Computed values

With G0W0@ωB97X-D3(BJ)//ωB97X-D3(BJ), we obtain for gaseous InCl3(NCMe) (name: (acetonitrile)trichloroindium) a binding energy of occupied level 1, counted from the highest, with levels of like energy grouped of 11.0 eV.
With GGA-PBEsol, we obtain for interstitial Na in β-Si3N4 in P63/m (charge +1) a distance between Na and its 6 nearest N neighbours of 2.49 Å.
With r²SCAN, we obtain for an O atom (bonded to 2 Ga and 1 Zn; 2.53 Å from the defect) at an O vacancy holding one H (charge -1; as H on metal; the missing O was bonded to 1 Ga and 3 Zn; nearest metals Zn at 1.7 Å, Ga at 1.7 Å, Zn at 1.8 Å, Zn at 2.1 Å and Zn at 3.7 Å) in amorphous Ga-Zn-O with Ga:Zn = 1:1 (remark: such values missed their lab check; a learned potential made the glass; it may ionize in a larger cell; metals trap two of the electrons) a C_Q(¹⁷O) of 4.81 MHz and a η (EFG) of 0.27.
Calculations on 1L In₂SSe₂ (α-In₂Se₃ prototype, bottom→top S-In-Se-In-Se) (the polar form is the one with its fourfold metal below, in a form with sixfold metals and the middle anion off-centre, on its own relaxed lattice) with r²SCAN (remark: not checked against measurements) yield a total energy referenced to the polar state of -5.60 meV per 5-atom cell.
With LAK on r2SCAN geometries, we obtain for a Ga atom (bonded to 4 O; 3.68 Å from the defect) at an O vacancy with one H 2.4 Å away (charge -1; as H on metal; the missing O was bonded to 2 In, 1 Ga and 1 Zn; the metals nearest to the vacant site are In at 1.7 Å, Ga at 1.9 Å, Zn at 2.3 Å, In at 2.6 Å and Zn at 3.4 Å) in amorphous In-Ga-Zn oxide (In:Ga:Zn = 1:3:6) (remark: such values missed their lab check; a learned potential made the glass; it may ionize in a larger cell; metals trap two of the electrons, and in HSE06 such forms are almost never as stable as charge +1) a C_Q (e²qQ/h) of ⁷¹Ga of -14.2 MHz.
With PW6B95-D3(BJ)//ωB97X-D3(BJ), we obtain for an intermediate of the gas-phase reaction Ru(C2H5)Cp(CO)2 + Si(NH2)4 → Ru(C2H5)(NH2)(CO)2 + Si(NH2)3(cyclo[CHCHCHCHCH]) (singlet, with both the old and the new bonds; second reactant: a molecular model of an amino group; surface modeled: silicon nitride) (remark: not checked against measurements) an enthalpy relative to the separated reactants at 298 K of 88.5 kJ/mol.
Calculations on an ordered monolayer of the amine C12H27N (R-NH2 → RNH2*, R = dodecyl) on bare AlN(10-10) (3.24 molecules per nm², 1 per cell) with rev-vdW-DF2 (remark: this kind of calculation missed its lab check; protons moved, so the layer isn't quite the equation's product) yield a film thickness from the topmost atom of the uncoated substrate to the topmost atom of the monolayer, ignoring hydrogen of 10.6 Å.
With GGA-PBEsol, we obtain for perovskite BaTiO₃ with 2 K at Ba sites and 2 Ta at Ti sites among 8 formula units (solid solution modeled by a single SQS, zero applied stress, Cm space group, a ≤ b ≤ c in pseudocubic notation) (remark: not checked against measurements) a unit cell parameter a of 3.987 Å, a b of 3.987 Å, a c-axis lattice constant of 4.020 Å, a cell volume divided by the number of formula units of 63.92 Å³, an average M–X–M angle between connected octahedra of 173.3 ° and a maximum angular distortion of the unit cell from 90° of 0.1 °.
Calculations on interstitial Ar in Bi3SbTe6 in R-3m (an ordered alloy) with HSE yield an Ar–Te nearest-neighbour bond length for charge 0 of 3.16 Å.
Calculations on randomly distributed substitutional Zn on Ta sites in Ta in Im3̄m (mean over directions with stationary atoms, 6.0 defects for every 100 sites of the host lattice) with PBEsol + Kubo-Greenwood yield a residual (zero-temperature) resistivity of 29.4 μΩ cm and a residual resistivity per unit defect concentration of 4.9 μΩ cm per % of sites.
With HSE, we obtain for Te adatom on free-standing monolayer 2H-WSe₂ (remark: depends on the cell's size; such values missed their lab check) a (+1/0) CTL above the VBM of -0.26 eV, a (+1/0) CTL below the CBM of 2.34 eV and an absolute (+1/0) transition level (vacuum level = 0) of -5.73 eV.
With PW6B95-D3(BJ)//ωB97X-D3(BJ), we obtain for the gas-phase ligand exchange MoO2(acac)2 + SiH(CH3)3 → MoH(O)2(acac) + Si(CH3)3(OC(CH3)(CHC(CH3)(O))) (acac: acetylacetonate) (remark: not checked against measurements; part of the path wasn't followed, so the barrier may be higher) an activation enthalpy ΔH‡ at 298 K for the singlet pathway from isolated reactants of 124.9 kJ/mol.
Calculations on a triply Si-backbonded Si dangling-bond defect with additional Cl close to where Al₂O₃ meets the (001) face of silicon (bottom interface Si(001)/Al₂O₃, no. 2, 0.6 Å on the Si side) with r²SCAN (remark: one site in one model; the site was built around H, so may be tight; a lower structure may be missing; not checked against measurements) yield an E_bind of Cl (isolated-atom reference, positive = stable against loss of the atom), same charge 0 with and without the atom of 4.20 eV, an Eb vs. free Cl atom (EF = EV of Si, positive if bound) of 4.20 eV, a dissociation energy to release a free Cl atom with the Fermi level at midgap of Si (positive if bound) of 4.20 eV and an Eb vs. free Cl atom (EF = EC of Si, positive if bound) of 3.94 eV.
With PBEsol on HSE06 geometries, we obtain for the (Mo_In + Al_In) complex in bixbyite In₂O₃ in Ia3̄ (charge +2, spin 1/2, on the In site with 6 O at a mean 2.18 Å and the In site with 6 O at a mean 2.19 Å, about C1 symmetry, nucleus: In with 6 O at 2.11 to 2.27 Å, 3.34 Å from the atom with the most spin) a quadrupolar coupling constant CQ of ¹¹⁵In of 132 MHz and a N↑ − N↓ in the atom's Voronoi cell of 0.018 electrons.
Calculations on an ordered monolayer of the thiol C12H23F3S (R-SH → RS* + H*, R = 12,12,12-trifluorododecyl, H* on a surface anion) on bare wurtzite ZnO(10-10) with rev-vdW-DF2 (remark: not checked against measurements; a small difference, which magnifies errors) yield a grafting energy per additional molecule between grafting densities of 2.39 and 2.98 nm⁻² (negative = favourable) of -3.1 eV and a grafting energy per additional molecule between grafting densities of 2.98 and 3.98 nm⁻² (negative = favourable) of -2.6 eV.
Calculations on the Bᵢ defect in gallium aluminum phosphide (GaAl₃P₄) in P4̄3m (ordered phase of the alloy) with r2SCAN with HSE06 band edges (remark: a lower state may be missing; a charge may not be stable; such peaks were too low in GaN) yield a PL peak position for radiative hole capture by the 0 charge state of 1.47 eV.
With ωB97X-D3(BJ), we obtain for the transition state of the gas-phase ligand exchange WH2Cl4 + SiH4 → WH3Cl3 + SiH3Cl (singlet path) a breaking W–Cl bond length of 2.41 Å, a MBO(W–Cl) for the breaking bond of 0.76, a breaking Si–H bond length of 1.65 Å, a MBO(Si–H) for the breaking bond of 0.39, a forming W–H bond length of 1.74 Å and a Mayer bond order of the developing tungsten–hydrogen bond of 0.50.
With r2SCAN+rVV10, we obtain for the etch step *GaCl + Cl2(g) → *GaCl-Cl + Cl (on 1 N), where Cl is shared with Ga (Cl2 splitting its Cl-Cl bond; once the site has reacted with 1 Cl2) on GaN(101̄0) at zero adsorbate coverage (surface unit cell of 0.99 nm²) (remark: the saddle covers only a later part of the step) a ZPE correction to the activation energy (from the start of the reaction path) of -0.01 eV and a ZPE correction to the transition-state energy (vs. separated reactants) of 0.02 eV.
Calculations on the band of the symmetric Si-C stretch of CH3 bonded to Si (mixed with the symmetric Si-O stretch of O bonded to two Si; one mode per cell) at the reacting site after the step O-H* + SiMe3(NMe2) → O-SiMe3* + HNMe2 on α-quartz SiO₂(101̄0) covered with vicinal silanols at a density of 7.6 nm⁻² (1.3 nm² supercell) with GGA-PBEsol (remark: the product may have lower forms) yield an average bond length for the stretching mode of 1.860 Å.
With rev-vdW-DF2, we obtain for the surface step H₂* → 2 H* over mixed Al/Rh-terminated RhAl(110) carrying 4.9 I per nm² (1.01 nm² surface supercell) (remark: not checked against measurements) a ΔE_rxn (species adsorbed separately) of -0.50 eV.
Calculations on the (V_In + W_In) complex in indium gallium zinc oxide (InGaZnO₄) in P2/m (Ga and Zn ordered in rows, charge -1, spin 1/2, on the In site with 6 O at a mean 2.19 Å and the In site with 6 O at a mean 2.19 Å, about C1 symmetry, nucleus: Ga with 5 O at 1.87 to 2.17 Å, 3.57 Å from the atom with the most spin) with DD-PBE0 on HSE06 geometries (remark: sensitive to the k-mesh; the isotropic part lacks core polarization) yield an isotropic hyperfine parameter a(⁶⁹Ga) of 60.2 MHz and an axial hyperfine coupling constant b of ⁶⁹Ga (with A∥ = a + 2b) of 2.62 MHz.
With rev-vdW-DF2//r2SCAN+rVV10, we obtain for the etch step *Y + *OH + HF(g) + HF(g) → *Y-F + HF(g) + H2O(g) (HF turning OH into H2O, with a second HF as the proton's relay) on hydroxylated bixbyite Y2O3(111), with 3.1 bridging OH per nm² (surface unit cell of 1.94 nm²) (remark: not checked against measurements; the product is barely a minimum) an E(adsorbed products) − E(separated reactants) of -2.27 eV and an energy to desorb both gaseous products of 1.66 eV.
With rev-vdW-DF2, we obtain for adsorbed SiH₂Cl on a CoSi(100) surface terminated by cobalt and silicon and already carrying 2.6 acetylacetonate ligands per square nanometer (1.56 nm² cell, acac: acetylacetonate) (remark: this method missed its lab check on clean surfaces) a ΔE_form with SiH₄, HCl and H₂ gases as the energy reference of -1.53 eV.
With r²SCAN, we obtain for an In atom (with a share of the trapped electrons; neighbours O at 2.09, 2.10, 2.21, 2.32 and 2.49 Å; nearest metal In at 2.89 Å; 4.07 Å from the defect) at interstitial H (charge -1; as a hydroxyl; nearest metals Zn at 2.6 Å, In at 2.7 Å, In at 3.0 Å, In at 3.1 Å and In at 3.1 Å) in amorphous In-Ga-Zn oxide (In:Ga:Zn = 2:1:1) (remark: a learned potential made the glass; metals trap two of the electrons, and in HSE06 such forms are almost never as stable as charge +1; includes a lasting rearrangement of the glass) an additional s electron count in the atom's sphere compared with its defect-free value of 0.08.
With r²SCAN, we obtain for the (Oᵢ + Cᵢ) complex in 4H-SiC in P6₃mc (spin magnetic moments of 1 and 0 μB in charge states +1 and 0, respectively) (remark: this method missed its lab check) a (+1/0) CTL above the VBM of 1.64 eV and a (+1/0) CTL below the CBM of 0.97 eV.
Calculations on gaseous SnF2(OH) (name: difluoro(hydroxo)tin) with G0W0@ωB97X-D3(BJ)//ωB97X-D3(BJ) (remark: not checked against measurements) yield a binding energy of occupied level 13, counted from the highest, with levels of like energy grouped of 18.6 eV, a binding energy of occupied level 14, counted from the highest, with levels of like energy grouped of 31.2 eV and a binding energy of occupied level 15, counted from the highest, with levels of like energy grouped of 35.6 eV.
Calculations on the (Ta_Zr + Hf_Zr) complex in monoclinic ZrO₂ in P2₁/c (charge 0, spin 1/2, about C1 symmetry, nucleus: Ta with 7 O at 2.01 to 2.24 Å, part of the defect and with the most spin) with DD-PBE0 on HSE06 geometries (remark: transition-metal guests' couplings missed their lab check; much of the isotropic part may be the PAW potential's error; the PAW potential made test molecules' isotropic parts too large; the orbital term is left out, and may be large; the isotropic part lacks core polarization) yield a Fermi contact term of the ¹⁸¹Ta hyperfine coupling of -501 MHz.
Calculations on Mg on Hf's site next to interstitial Cu in monoclinic HfO2 in P21/c (charge +2, spin 1/2, about C1 symmetry, nucleus: Mg with 7 O at 2.02 to 2.44 Å and 1 Cu at 2.49 Å, part of the defect, 2.15 Å from the atom with the most spin) with r2SCAN on HSE06 geometries (remark: the isotropic part lacks core polarization) yield an A_iso(²⁵Mg) of 2.08 MHz and an anisotropic ²⁵Mg hyperfine coupling constant b (A∥ = a + 2b) of -0.26 MHz.
Calculations on Sb migration by the interstitial mechanism in ZrC in Fm-3m with r²SCAN yield a net Bader charge of the Sb atom in the transition state of 0.60 e, a Sb magnetic moment at the saddle point of 0 μ_B, a defect relaxation volume in the saddle-point configuration of 31.5 Å³, a minimum Sb-C distance at the transition state of 2.01 Å and a minimum Sb-Zr distance at the transition state of 2.39 Å.
Calculations on ZnEt2 adsorbed on bare amorphous Al2O3 (coverage 0.90 per nm², intact) with RPBE-D3//r2SCAN+rVV10 (remark: not checked against measurements; one small patch, and a learned potential made the glass; at best metastable, as a reacted form is lower in r2SCAN+rVV10; a bond of the surface opens) yield an E_slab+ads − E_slab − E_ads,free of -1.20 eV.
With r2SCAN+rVV10, we obtain for the reaction Si-N + HCl → Si-Cl + H-N of one molecule with one Si-N bond in silicon-rich amorphous SiN:H network in which H makes up 13% of the atoms (Si₅₂N₅₆H₁₆ cell) (minimum over the sampled bonds of this type) (remark: barely checked against measurements; the glass is a bond-switching model; probably about 0.2 eV too low, to judge by coupled cluster on molecules; the attacked bond doesn't fully break) a transition-state energy relative to the gas-phase molecule and pristine glass of -0.28 eV.
With r²SCAN, we obtain for a-SiOₓ, x = 1.5, with a single Ir interstitial (for q = +3, averaged over cells with only the lowest-energy site of each counted) (remark: the glass is a bond-switching model) a net spin moment of 0.0 μ_B.